Relaxed structures from a DFT study of Be on Al's site at the threading screw (c-type) dislocation in AlN (P63mc)

They can include metastable forms and reference structures, such as a clean host or a free molecule. Learned potentials proposed many of the starting structures, and made any amorphous part.

The defect in the dipole's cell (Al335BeN336, net moment 1 μB), relaxed in r2SCAN:
672
Lattice="17.0646 -18.8737 2.4891 20.2065 18.8737 -2.4891 0 0 9.9566" pbc="T T T"
N 26.642 11.677 -1.414
N 17.371 11.68 -1.329
N 15.833 14.337 -1.315
N 20.455 11.694 -1.204
N 23.55 11.689 -1.233
N 18.902 14.409 -1.098
Al 14.23 9.894 -1.025
N 22.001 14.403 -1.047
Al 26.67 9.875 -0.87
Al 15.803 7.226 -0.825
Al 17.35 9.89 -0.765
Al 15.791 12.55 -0.823
N 20.443 17.11 -0.791
Al 25.123 7.178 -0.744
Al 20.453 9.888 -0.652
Al 23.562 9.883 -0.688
Al 25.116 12.575 -0.673
Al 17.352 4.506 -0.556
Al 18.902 7.193 -0.647
Al 22.012 7.187 -0.619
Al 18.894 12.588 -0.622
Al 22.005 12.583 -0.572
Al 20.46 4.496 -0.465
Al 23.581 4.485 -0.518
Al 17.329 15.276 -0.512
Al 20.445 15.278 -0.387
Al 18.911 1.809 -0.231
Al 22.027 1.803 -0.222
N 34.363 1.812 -0.24
N 4.91 4.508 -0.108
N 31.167 1.83 0.018
Al 1.794 0.885 0.091
Al 4.893 0.884 0.091
Al 35.951 0.882 0.142
N 7.979 4.617 0.095
Al 14.123 -0.923 0.199
N 9.333 2.075 0.171
N 32.82 4.503 0.219
Al 26.594 -0.932 0.271
Al 7.937 0.93 0.25
Al 32.764 0.907 0.267
N 9.598 7.211 0.399
Al 15.771 -3.58 0.494
Al 25.084 -3.595 0.516
Al 6.452 3.598 0.48
N 11.157 9.899 0.539
N 11.066 -4.502 0.602
N 11.159 4.506 0.587
N 29.795 -4.501 0.657
Al 29.709 -1.451 0.702
Al 11.064 1.501 0.671
N 29.714 4.493 0.697
Al 12.667 -3.529 0.824
Al 7.979 6.353 0.805
N 12.711 7.209 0.758
Al 26.608 -6.332 0.883
Al 28.091 -3.748 0.919
Al 31.309 3.51 0.915
Al 9.448 3.774 0.881
N 28.189 7.185 0.885
N 14.258 9.908 0.877
N 12.874 1.963 1.038
N 26.633 9.872 1.03
N 7.975 -4.489 1.058
N 31.505 -1.945 1.083
N 26.632 4.475 1.133
N 14.284 4.557 1.096
N 15.819 7.216 1.077
N 17.36 9.91 1.135
N 15.799 12.62 1.073
Al 11.131 -6.287 1.181
N 9.558 -1.739 1.224
Al 11.119 6.308 1.165
N 25.089 7.18 1.154
N 20.451 9.897 1.249
N 23.543 9.892 1.213
N 25.089 12.593 1.23
Al 9.572 -8.994 1.323
Al 29.74 -6.289 1.265
N 4.897 -4.478 1.349
N 28.202 1.731 1.276
N 17.35 4.476 1.344
Al 29.781 6.276 1.288
N 18.904 7.187 1.254
N 21.999 7.182 1.283
Al 12.673 9.004 1.315
N 18.901 12.613 1.278
N 21.995 12.602 1.328
N 20.449 4.473 1.437
N 23.55 4.471 1.385
N 17.338 15.319 1.38
Al 9.562 -3.621 1.514
N 6.424 -1.776 1.53
Al 28.222 8.976 1.47
Al 14.217 11.7 1.472
N 20.441 15.305 1.512
Al 8.014 -6.304 1.554
Al 31.32 -3.654 1.628
N 34.392 -1.741 1.642
N 15.774 1.75 1.579
N 25.083 1.768 1.577
Al 28.216 3.602 1.584
Al 12.706 3.684 1.557
Al 14.237 6.348 1.574
Al 26.667 6.288 1.643
Al 15.785 9.014 1.62
N 3.343 -1.77 1.671
N 18.887 1.769 1.67
N 21.995 1.768 1.68
Al 25.106 8.977 1.721
Al 26.65 11.648 1.668
Al 17.33 11.702 1.749
Al 15.741 14.414 1.741
Al 17.336 6.3 1.813
Al 18.89 8.994 1.8
Al 22 8.988 1.836
Al 23.551 11.681 1.844
Al 6.464 -3.611 1.918
Al 15.776 3.609 1.914
Al 20.447 6.293 1.913
Al 23.557 6.289 1.863
Al 20.44 11.69 1.872
N 17.307 -0.93 1.991
N 20.431 -0.924 1.981
N 23.536 -0.932 2.014
N 1.79 0.925 1.993
N 4.896 0.931 1.997
N 35.94 0.932 2.037
Al 25.114 3.603 1.966
Al 18.87 14.39 1.979
Al 21.992 14.379 2.03
Al 3.352 -3.601 2.078
N 14.099 -0.975 2.12
N 26.584 -0.941 2.141
N 7.942 0.942 2.115
Al 18.888 3.601 2.075
Al 22.001 3.598 2.091
Al 7.876 -0.885 2.225
Al 10.666 -0.717 2.204
Al 29.351 0.727 2.22
Al 14.141 0.947 2.186
N 32.734 0.969 2.192
N 18.862 -14.376 2.333
N 18.874 -3.611 2.259
N 21.989 -3.612 2.275
Al 32.749 -0.955 2.266
Al 4.886 -0.911 2.338
Al 17.322 0.911 2.335
Al 26.555 0.891 2.266
Al 20.424 17.071 2.279
N 15.738 -14.375 2.429
N 20.43 -6.295 2.438
N 15.754 -3.618 2.39
N 25.1 -3.621 2.421
Al 1.79 -0.909 2.379
Al 35.944 -0.909 2.381
Al 20.438 0.909 2.368
Al 23.538 0.908 2.358
N 10.971 1 2.431
N 6.471 3.623 2.387
N 17.311 -11.689 2.516
N 20.423 -11.679 2.485
N 18.872 -8.99 2.52
N 17.318 -6.3 2.492
N 23.545 -6.301 2.532
N 29.594 -0.991 2.454
N 23.522 -11.644 2.603
N 15.763 -9.004 2.634
N 21.98 -8.977 2.551
N 14.195 -11.681 2.696
N 25.1 -8.991 2.731
N 14.207 -6.34 2.692
N 12.637 -3.681 2.73
Al 15.745 -1.767 2.728
Al 18.874 -1.781 2.664
Al 21.984 -1.782 2.681
Al 3.346 1.782 2.676
N 9.553 3.7 2.74
N 8.025 6.33 2.705
N 26.648 -6.319 2.783
N 28.178 -3.691 2.775
Al 25.069 -1.786 2.8
Al 6.43 1.787 2.775
Al 34.38 1.763 2.787
N 31.283 3.655 2.825
Al 17.312 -15.295 2.878
Al 20.417 -15.294 2.856
N 12.64 -8.994 2.889
Al 20.431 -4.477 2.912
Al 14.205 -15.297 3.049
Al 18.873 -12.597 3.034
N 11.075 -11.681 3.002
Al 17.33 -4.479 2.967
Al 23.534 -4.482 2.996
Al 9.491 1.854 3.046
Al 4.904 4.487 2.967
Al 15.77 -12.598 3.138
Al 21.969 -12.585 3.079
Al 17.332 -9.9 3.145
Al 20.426 -9.886 3.107
Al 18.882 -7.184 3.07
Al 21.977 -7.175 3.096
N 11.083 -6.303 3.082
Al 28.124 -1.847 3.068
N 11.16 6.283 3.066
Al 23.515 -9.867 3.221
N 9.533 -8.993 3.222
Al 15.79 -7.206 3.194
N 29.778 -6.265 3.165
Al 14.243 -4.538 3.177
Al 7.976 4.527 3.226
N 29.738 6.293 3.188
N 12.711 8.981 3.215
Al 14.227 -9.894 3.328
Al 25.073 -7.193 3.275
Al 26.608 -4.512 3.276
Al 12.726 -1.958 3.315
Al 32.886 4.522 3.264
Al 12.667 -12.593 3.385
N 9.42 -3.726 3.384
Al 31.38 1.93 3.405
N 28.192 8.983 3.371
N 14.261 11.69 3.368
Al 26.635 -9.871 3.471
Al 12.678 -7.203 3.479
N 7.954 -6.332 3.455
N 31.285 -3.486 3.531
N 12.675 3.529 3.455
N 28.092 3.694 3.465
N 14.252 6.279 3.468
N 26.617 6.314 3.546
Al 9.567 7.2 3.47
N 15.807 8.986 3.518
Al 11.122 -9.899 3.627
Al 28.187 -7.178 3.578
N 25.082 8.986 3.622
Al 11.126 9.9 3.619
N 17.354 11.7 3.646
N 26.633 11.666 3.57
N 15.801 14.427 3.627
Al 11.1 -4.514 3.668
Al 11.076 4.502 3.684
N 17.35 6.274 3.712
N 18.902 8.984 3.7
N 21.995 8.984 3.738
N 23.545 11.696 3.746
Al 9.565 -7.211 3.84
Al 29.697 -4.475 3.754
N 6.423 -3.578 3.828
N 10.961 -1.375 3.799
N 15.792 3.566 3.805
Al 29.756 4.506 3.76
N 20.446 6.275 3.814
N 23.538 6.275 3.766
Al 12.665 7.198 3.847
N 20.448 11.697 3.774
N 29.633 1.301 3.855
N 25.08 3.573 3.876
N 18.894 14.41 3.882
N 22 14.406 3.932
N 3.332 -3.573 3.978
N 18.892 3.575 3.973
N 21.99 3.572 3.991
Al 28.22 7.196 3.957
Al 14.226 9.898 3.955
N 7.898 -0.869 4.072
N 14.135 0.868 4.101
N 26.584 0.882 4.133
Al 14.203 4.494 4.149
Al 26.662 9.872 4.112
Al 15.775 12.604 4.129
Al 7.963 -4.596 4.174
Al 9.283 -2.055 4.207
N 4.872 -0.878 4.238
N 32.733 -0.866 4.187
N 17.317 0.878 4.229
Al 26.626 4.569 4.241
Al 15.778 7.199 4.152
Al 25.098 7.207 4.238
Al 17.335 9.896 4.208
N 20.45 17.111 4.181
N 1.78 -0.879 4.279
N 35.929 -0.874 4.275
N 20.437 0.881 4.268
N 23.534 0.877 4.259
Al 12.476 1.773 4.262
Al 28.001 2.026 4.282
Al 18.887 7.193 4.329
Al 20.444 9.891 4.325
Al 23.553 9.892 4.291
Al 25.114 12.58 4.306
Al 4.894 -4.504 4.427
Al 31.042 -1.731 4.387
Al 17.32 4.497 4.419
Al 21.998 7.193 4.36
Al 18.888 12.59 4.356
Al 22.001 12.587 4.407
Al 20.44 4.497 4.512
Al 23.548 4.498 4.463
Al 17.327 15.284 4.464
N 15.812 -1.823 4.624
N 18.902 -1.809 4.564
N 22.018 -1.808 4.582
N 3.371 1.809 4.577
Al 15.717 1.805 4.599
Al 20.446 15.279 4.588
Al 6.425 -1.809 4.666
N 25.157 -1.805 4.701
Al 34.327 -1.796 4.661
N 6.511 1.81 4.677
Al 18.872 1.807 4.739
Al 25.084 1.805 4.7
N 34.431 1.822 4.685
N 17.307 -15.261 4.779
N 20.422 -15.261 4.757
N 20.449 -4.496 4.813
Al 3.335 -1.808 4.755
Al 21.99 1.806 4.761
N 14.187 -15.26 4.944
N 18.875 -12.578 4.934
N 17.336 -4.507 4.866
N 23.573 -4.497 4.899
N 28.334 -1.857 4.91
N 9.692 1.859 4.904
N 4.935 4.5 4.87
N 15.758 -12.578 5.038
N 21.986 -12.568 4.981
N 17.328 -9.898 5.046
N 20.437 -9.882 5.008
N 18.887 -7.194 4.971
N 22 -7.184 4.997
N 23.546 -9.87 5.121
N 15.789 -7.229 5.094
N 14.268 -4.615 5.073
N 12.915 -2.073 5.148
Al 17.355 -0.882 5.063
Al 20.454 -0.884 5.059
Al 23.573 -0.883 5.099
Al 1.811 0.885 5.07
Al 4.928 0.881 5.08
Al 35.983 0.884 5.109
N 8.055 4.518 5.117
Al 17.302 -17.092 5.183
N 14.208 -9.883 5.227
N 25.116 -7.195 5.173
N 26.696 -4.508 5.17
Al 14.311 -0.927 5.225
Al 26.774 -0.927 5.207
Al 8.123 0.925 5.18
N 32.886 4.588 5.162
N 12.647 -12.55 5.278
Al 18.895 -3.578 5.338
Al 32.952 0.909 5.308
N 31.523 2.019 5.254
Al 18.869 -14.395 5.411
N 26.671 -9.882 5.37
N 12.649 -7.207 5.382
Al 22.001 -3.578 5.353
N 9.611 7.199 5.368
Al 15.765 -14.399 5.507
N 11.09 -9.892 5.528
N 28.24 -7.192 5.476
Al 20.438 -6.275 5.517
Al 15.796 -3.596 5.456
Al 25.111 -3.575 5.51
Al 6.476 3.582 5.474
N 11.159 9.892 5.519
Al 17.33 -11.699 5.594
Al 20.425 -11.687 5.562
Al 18.884 -8.986 5.597
Al 21.979 -8.973 5.632
Al 17.342 -6.287 5.566
Al 23.543 -6.275 5.614
N 11.088 -4.503 5.567
N 29.809 -4.483 5.648
Al 11.184 -1.497 5.649
N 11.18 4.503 5.578
Al 23.514 -11.666 5.691
Al 15.795 -9.006 5.714
N 9.537 -7.203 5.741
Al 29.873 1.245 5.712
N 29.732 4.506 5.657
N 12.707 7.196 5.744
Al 14.231 -11.681 5.769
Al 25.085 -8.98 5.81
Al 14.268 -6.349 5.785
Al 9.579 3.531 5.802
Al 8.019 6.298 5.776
Al 26.646 -6.28 5.856
Al 12.8 -3.77 5.859
Al 28.214 -3.505 5.852
Al 31.415 3.726 5.947
N 28.19 7.199 5.858
N 14.261 9.892 5.854
Al 12.678 -8.997 5.967
N 9.373 -1.959 6.019
N 14.272 4.49 6.032
N 15.813 7.194 6.049
N 26.644 9.894 6.012
N 15.835 12.569 6.031
Al 11.124 -11.684 6.087
Al 11.129 -6.303 6.146
N 7.963 -4.552 6.079
N 28.116 1.876 6.128
N 26.643 4.509 6.147
N 25.092 7.192 6.139
N 17.366 9.887 6.108
N 12.69 1.742 6.198
Al 11.116 6.288 6.155
N 18.907 7.181 6.231
N 20.456 9.893 6.227
N 23.548 9.897 6.192
N 25.102 12.604 6.206
Al 9.573 -8.996 6.299
Al 29.738 -6.262 6.25
N 4.895 -4.471 6.327
N 31.226 -1.629 6.335
N 17.352 4.478 6.322
Al 29.781 6.295 6.257
N 22.003 7.181 6.262
Al 12.675 8.993 6.293
N 18.912 12.602 6.258
N 22.005 12.602 6.307
N 20.456 4.471 6.415
N 23.56 4.464 6.365
Al 28.228 8.989 6.45
Al 14.234 11.681 6.438
N 17.371 15.31 6.374
Al 9.541 -3.679 6.539
N 15.824 1.777 6.503
Al 12.684 3.623 6.488
Al 14.233 6.305 6.528
N 20.464 15.304 6.488
Al 8.009 -6.343 6.556
Al 31.279 -3.543 6.569
N 34.416 -1.753 6.564
N 6.472 -1.747 6.562
N 25.144 1.738 6.599
N 18.907 1.771 6.642
Al 28.235 3.644 6.613
Al 26.671 6.313 6.64
Al 15.786 8.995 6.593
Al 26.674 11.681 6.646
N 3.357 -1.766 6.656
N 22.018 1.764 6.663
Al 25.113 8.991 6.703
Al 17.351 11.669 6.725
Al 15.825 14.309 6.738
Al 17.339 6.298 6.791
Al 23.563 6.287 6.843
Al 18.898 8.985 6.778
Al 22.006 8.987 6.815
Al 23.564 11.687 6.822
Al 6.47 -3.605 6.897
Al 15.783 3.613 6.891
Al 25.13 3.591 6.949
Al 20.451 6.291 6.892
Al 20.453 11.685 6.851
N 17.353 -0.929 6.969
N 20.46 -0.924 6.96
N 23.584 -0.933 6.995
N 1.812 0.926 6.971
N 4.938 0.932 6.976
N 35.973 0.936 7.014
Al 18.896 3.602 7.05
Al 18.902 14.379 6.958
Al 22.012 14.379 7.008
N 17.319 -17.062 7.082
Al 3.355 -3.598 7.06
N 26.785 -0.984 7.123
N 14.307 -0.939 7.09
N 8.147 0.977 7.101
Al 22.011 3.596 7.072
N 18.891 -3.611 7.239
Al 8.106 -0.945 7.168
Al 11.579 0.722 7.178
Al 14.37 0.888 7.2
Al 26.753 0.907 7.233
N 32.918 0.957 7.175
N 18.876 -14.377 7.312
N 22.007 -3.613 7.253
Al 4.924 -0.908 7.32
Al 32.932 -0.874 7.257
Be 30.294 -0.728 7.342
Al 17.362 0.912 7.31
Al 20.46 0.909 7.347
Al 23.58 0.905 7.343
Al 20.469 17.069 7.263
N 15.758 -14.369 7.407
N 20.439 -6.297 7.417
N 15.778 -3.621 7.362
N 25.127 -3.617 7.405
N 11.279 -0.994 7.407
Al 1.805 -0.908 7.357
Al 35.967 -0.905 7.354
N 6.491 3.619 7.37
N 17.321 -11.686 7.494
N 20.435 -11.683 7.464
N 18.879 -8.991 7.498
N 21.991 -8.985 7.531
N 17.328 -6.303 7.468
N 23.556 -6.298 7.513
N 23.547 -11.673 7.587
N 15.772 -8.995 7.614
Al 18.903 -1.781 7.646
N 29.825 0.872 7.586
N 14.215 -11.654 7.67
N 25.108 -8.993 7.708
N 14.224 -6.326 7.686
N 26.67 -6.317 7.748
N 12.695 -3.696 7.718
Al 15.818 -1.785 7.749
Al 22.013 -1.782 7.656
Al 25.146 -1.773 7.741
Al 3.37 1.782 7.651
Al 6.5 1.769 7.71
N 9.609 3.683 7.708
N 8.037 6.339 7.668
Al 20.432 -15.295 7.834
N 28.258 -3.631 7.76
Al 34.441 1.785 7.817
N 31.319 3.662 7.809
Al 17.326 -15.294 7.858
N 12.645 -8.984 7.867
Al 17.344 -4.485 7.942
Al 20.445 -4.478 7.89
Al 4.915 4.479 7.949
Al 14.225 -15.284 8.015
Al 18.881 -12.597 8.013
N 11.088 -11.667 7.989
Al 18.889 -7.186 8.049
N 11.088 -6.278 8.048
Al 23.551 -4.477 7.977
Al 12.756 -1.849 8.022
Al 15.78 -12.591 8.113
Al 21.981 -12.593 8.061
Al 17.338 -9.897 8.125
Al 20.433 -9.889 8.086
Al 21.987 -7.179 8.074
Al 31.362 1.817 8.108
N 11.164 6.303 8.056
Al 23.529 -9.882 8.197
N 9.538 -8.974 8.2
Al 15.801 -7.201 8.182
Al 25.087 -7.19 8.243
N 29.783 -6.287 8.152
Al 14.272 -4.522 8.204
Al 26.653 -4.504 8.209
Al 8.003 4.539 8.155
N 29.74 6.269 8.159
N 12.713 8.989 8.192
Al 14.237 -9.878 8.308
Al 28.216 -1.866 8.266
Al 9.52 1.959 8.294
Al 32.902 4.502 8.283
N 28.196 8.972 8.35
N 14.268 11.679 8.339
Al 12.7 -12.547 8.371
Al 26.638 -9.883 8.447
N 31.427 -3.674 8.436
N 9.573 -3.525 8.437
N 12.826 3.727 8.358
N 14.293 6.333 8.429
Al 12.682 -7.192 8.453
N 7.995 -6.274 8.452
N 28.236 3.495 8.509
N 26.655 6.255 8.536
Al 9.568 7.202 8.453
N 15.821 8.999 8.494
Al 11.125 -9.884 8.608
Al 28.191 -7.185 8.56
Al 11.147 4.515 8.643
N 25.097 8.972 8.601
Al 11.124 9.892 8.597
Al 11.172 -4.497 8.665
Al 29.769 -4.498 8.716
N 17.365 6.281 8.694
N 23.554 6.264 8.742
N 18.913 8.979 8.68
N 22.004 8.979 8.716
Al 9.583 -7.191 8.831
N 6.455 -3.563 8.789
N 29.957 -1.203 8.803
N 11.285 1.377 8.776
N 15.823 3.579 8.802
N 25.115 3.551 8.84
Al 29.815 4.485 8.762
N 20.459 6.272 8.792
Al 12.681 7.211 8.813
N 18.914 3.574 8.95
Al 28.233 7.18 8.944
N 3.355 -3.572 8.958
N 14.348 0.871 9.047
N 22.012 3.569 8.971
Al 8.044 -4.489 9.132
N 8.113 -0.866 9.084
N 32.991 -0.842 9.112
N 26.766 0.842 9.137
Al 14.283 4.598 9.148
Al 31.596 -2 9.23
Al 9.772 -1.77 9.245
N 4.931 -0.876 9.213
N 17.374 0.879 9.21
N 20.466 0.88 9.246
N 23.586 0.873 9.237
Al 12.963 2.057 9.182
Al 26.705 4.466 9.203
N 1.814 -0.878 9.256
N 35.997 -0.872 9.255
Al 28.457 1.714 9.28
Al 4.927 -4.493 9.402
N 18.874 -1.808 9.547
Al 6.531 -1.802 9.582
N 21.991 -1.811 9.555
N 25.086 -1.827 9.637
N 3.345 1.811 9.55
N 6.436 1.826 9.607
Al 15.822 1.811 9.639
Al 25.186 1.789 9.63
N 20.434 -15.261 9.734
Al 3.377 -1.805 9.725
N 15.735 -1.808 9.651
Al 34.446 -1.798 9.7
N 17.318 -15.26 9.758
N 17.31 -4.499 9.845
N 20.433 -4.496 9.791
N 14.206 -15.254 9.918
N 18.876 -12.576 9.913
N 23.548 -4.506 9.876
N 12.553 -1.857 9.88
N 15.761 -12.571 10.014
N 21.989 -12.575 9.96
N 17.321 -9.888 10.025
N 20.432 -9.883 9.987
N 18.875 -7.19 9.95
N 21.988 -7.188 9.974
Al 20.436 -0.884 10.037
N 23.539 -9.878 10.094
N 15.763 -7.2 10.079
N 25.093 -7.221 10.143
N 26.622 -4.6 10.104
N 14.19 -4.517 10.095
N 28.019 -2.056 10.119
Al 17.318 -0.88 10.052
Al 23.538 -0.888 10.066
Al 17.323 -17.091 10.164
N 14.204 -9.88 10.208
N 12.656 -12.564 10.271
N 26.667 -9.884 10.349
Al 18.878 -3.577 10.316
Al 21.985 -3.579 10.331
Al 18.877 -14.394 10.389
N 12.635 -7.199 10.351
Al 15.775 -14.39 10.483
Al 20.427 -11.688 10.54
N 11.089 -9.893 10.506
N 28.226 -7.201 10.463
Al 17.33 -6.279 10.549
Al 20.43 -6.275 10.494
Al 17.329 -11.692 10.572
Al 18.879 -8.983 10.576
Al 21.974 -8.976 10.607
Al 23.53 -6.284 10.587
Al 23.518 -11.671 10.66
Al 15.784 -8.989 10.693
N 9.54 -7.197 10.728
Al 14.234 -11.68 10.755
Al 25.073 -8.994 10.786
Al 14.228 -6.296 10.757
Al 12.675 -8.989 10.945
Al 11.124 -11.69 11.061
N 17.295 -17.063 12.065
